Formula  Space group  Theory  Magnetic moment [μB/atom]
Ti2Co7  Fmmm, no. 69  LDA  0.69